First-principles data

bare TiN(100), reaction Ru(acac)2(CO)2 → C12H13O6Ru* + H* (by C-H scission, with the H going to the surface's N; Ru(acac)2(CO)2 = bis(acetylacetonato)dicarbonylruthenium) at a full inhibitor layer of butanethiol (bound by BuSH → C4H9S* + ½ H2; 5.6 per nm²), less one molecule per cell,, 1.78 nm² cell, gas at 10 Pa by transition-state theory on optB88-vdW//r2SCAN+rVV10 (remark: not checked against measurements; from a constrained structure, not a true saddle; its electronic state is in doubt; the final products' energy is unknown; the reference layer relaxed to a lower form; with estimated vibrations) -> lg(r_net / s⁻¹) per site, competing pathways excluded, T = 150 °C -52.2, lg(r_net / s⁻¹) per site, competing pathways excluded, T = 250 °C -43.2, lg(r_net / s⁻¹) per site, competing pathways excluded, T = 350 °C -37.1
α-cristobalite SiO2(101) with 4.9 Cl per nm², reaction MoOCl4 → MoOCl4(Cl)* (in which the surface's Si-Cl bond parts, with what it took from the surface in brackets), 1.63 nm² cell by optB88-vdW//r2SCAN+rVV10 (remark: not checked against measurements) -> final-state energy with products adsorbed, relative to reactants at infinite separation -0.39 eV
OH-terminated amorphous HfO2 (6.7 OH nm⁻²), (cyclopentadienyl)trimethoxohafnium adsorbed on a full inhibitor layer of butanethiol (bound by BuSH + OH* → C4H9S* + H2O; 3.3 per nm²), slab cell with a surface area of 1.19 nm² by transition-state theory on rev-vdW-DF2//r2SCAN+rVV10 (remark: not checked against measurements; one patch of a glass that a learned potential made; with estimated vibrations) -> log10 k_des (k_des in s⁻¹) for desorption of the intact molecule at 150 °C 12.0
bare Ru(0001) surface, reaction [C2H3O2]* + Ru(C6H6)(chd) → [C2H3O2]Ru(C6H6)* + chd (Ru(C6H6)(chd) = (benzene)(1,3-cyclohexadiene)ruthenium) at a full inhibitor layer of acetic acid (bound by AcOH → C2H3O2* + ½ H2; 7.6 per nm²), A = 1.57 nm², P = 10 Pa by transition-state theory on optB88-vdW//r2SCAN+rVV10 (remark: not checked against measurements; from a constrained structure, not a true saddle; the true top may be higher; with estimated vibrations) -> lg of the reactive collision probability at the surface at 250 °C -27.4
bare W(110) surface, reaction Hf(NMe2)4 → C8H23HfN4* + H* (by C-H scission; Hf(NMe2)4 = tetrakis(dimethylamido)hafnium) at a full inhibitor layer of (3-aminopropyl)triethoxysilane (bound by APTES → SiC7H18NO2* + C2H5O*; 1.3 per nm²), less one molecule per cell,, A = 1.48 nm², P = 10 Pa by transition-state theory on rev-vdW-DF2//r2SCAN+rVV10 (remark: not checked against measurements; an unconfirmed saddle; with estimated vibrations) -> Arrhenius activation energy for reaction from the adsorbed state (250 °C) 0.57 eV, log10(k/s⁻¹) from the adsorbed state at 250 °C 7.6, log10 of the rate constant of the reverse reaction in s⁻¹ at 250 °C 1.2, lg of the reactive collision probability at the surface at 250 °C 0.0
bare Cu(111) surface, H2 adsorbed on a full inhibitor layer of butyl(dimethylamino)dimethylsilane (bound by SiMe2(nBu)(NMe2) → SiC8H20N* + ½ H2; 1.3 per nm²), A = 1.48 nm², P = 10 Pa by transition-state theory on r2SCAN+rVV10 (remark: this method missed its lab check on layers' densities and losses) -> common logarithm of the fraction of sites occupied by the intact molecule at equilibrium at 250 °C, disregarding reactions -7.5